DFT results

Task: estimate the PBE result for KY3S3TeSe (P-6) (remark: doubtful: it includes the strain energy of another functional's geometry).
Answer: ΔEf -1.39 eV/atom

Q: What does PET-MAD-S 1.6 (machine-learned potential) give for SnSi7C8 (R3m)?
A: The ΔEf is -0.13 eV/atom.

Q: What does PET-OMat-S (machine-learned potential) give for ZrTiCu2 (P4mm)?
A: The ΔEf is -0.09 eV/atom.

Task: estimate the PBE result for MgZn2O3 (Cmc21) (Cmc21 ordering, 44% unlike pairs).
Answer: ΔEf -1.85 eV/atom

Q: What does MACE-MPA-0 (machine-learned potential) give for InGa4N5 (I-4)?
A: The ΔEf is -0.40 eV/atom.

Q: What does MACE-MPA-0 (machine-learned potential) give for NbNiAl2 (Fm-3m)?
A: The ΔEf is -0.17 eV/atom.

Task: estimate the LDA result for TlAl2CP (P4mm).
Answer: ΔEf 0.12 eV/atom

Task: estimate the r²SCAN result for GaAl3As3Sb (R3m).
Answer: ΔEf -0.46 eV/atom